DFT results

r²SCAN+U predicts that cobalt tantalate (P321, No. 150) has an electron mass (in the ab plane) of 15 m_e and an electron mass (along c) of 1.3 m_e.

DFT (r2SCAN) gives In₆TeO₁₂ (R3̄, No. 148) an elastic constant (C15) of 13.4 GPa.

GW (G0W0 from r²SCAN) predicts that stannous sulfate (P1̄, No. 2) has a theoretical band gap of 5.6 eV.

r²SCAN+rVV10 predicts that C₁₅H₂₄N₂O₄ (P1, No. 1) has an electron density of states mass of 2.4 m_e, an effective density of conduction states at 300 K of 9.2e+19 per cm³, a distance to the next conduction band of 0.81 eV, a hole mass of 7.0 m_e, a hole density of states mass of 5.5 m_e and an effective density of valence states at 300 K of 3.3e+20 per cm³.

r²SCAN+U predicts that K₃LiNiO₄ (C2/c, No. 15) has a magnetisation of 0.17 T.

DFT (r2SCAN) gives La4GeN2 (Cmcm) a quadrupole coupling size (N) of 0.671 MHz and a highest NQR line (N) of 0.506 MHz.

r²SCAN+U predicts that SrMn₆O₁₂ (C2/m, No. 12) has an elastic constant (C46) of 9.5 GPa.

DFT (r2SCAN) gives LaCoCuSi2 (I-4m2) a bulk modulus of 114 GPa.

r²SCAN+U predicts that LiCeO₂ (P2₁/c, No. 14) has a gap slope with pressure of -38.9 meV/GPa, a theoretical gap slope with log volume of 4.13 eV, a theoretical least direct gap slope with log volume of 4.53 eV, a log moment slope with log volume of 0.06 and a hydrostatic bulk modulus of 106 GPa.

r²SCAN+rVV10 gives AuScSe₂ (R3̄m, No. 166) an electron mass (in the ab plane) of 1.7 m_e and an electron mass (along c) of 0.13 m_e.

r²SCAN+rVV10 gives RbTaSiS₅ (P1̄, No. 2) an elastic constant (C44) of 22.3 GPa, an elastic constant (C55) of 17.3 GPa, an elastic constant (C66) of 8.8 GPa, an elastic constant (C14) of -3.9 GPa, an elastic constant (C15) of 3.8 GPa and an elastic constant (C16) of -0.3 GPa.

r²SCAN+U gives Tl₂CaFeF₆ (I4/mmm, No. 139) an effective density of valence states at 300 K of 1.8e+21 per cm³, a distance to the next valence band of its spin of 2.62 eV and a distance to the valence top of the other spin of 1.86 eV.

r²SCAN+U gives Ba₃BiFe₂O₉ (P3̄m1, No. 164) a states at the Fermi level of 0.072 per eV per atom.

DFT (r2SCAN) predicts that V2PdPt (P4/mmm) has a log moment slope with log volume of 4.26 and a hydrostatic bulk modulus of 187 GPa.

r²SCAN+rVV10 predicts that Y₈Au₃Te₄Se (R3̄m, No. 166) has a states at Fermi level with spin-orbit coupling of 0.64 per eV per atom.

DFT (r2SCAN) predicts that Ca3Cu2Zn2P4 (P-3m1) has a hole mass (in the ab plane) of 0.19 m_e and a hole mass (along c) of 4.0 m_e.